A (001) slab of La2NiAu2 (C2/m) (10.5 Å film) was studied in r²SCAN+rVV10, where its surface formation energy equals 1.07 J/m².
Within MACE-MPA-0 (machine-learned potential), a (11-20) slab of BaRhPd2Ga4 (R-3m) (4.2 Å film) is found to have a surface formation energy of 0.81 J/m².
A (100) slab of Ba5Se4Te (Immm) (7.0 Å film) was studied in PET-OMAD-S (machine-learned potential), where its surface formation energy equals 0.63 J/m².
Within r²SCAN+D3(BJ)+SOC, the (010) surface of AuAg4In (Cmmm) (12.5 Å film) (remark: doubtful: it includes the strain energy of another functional's geometry) is found to have a surface formation energy of 1.44 J/m².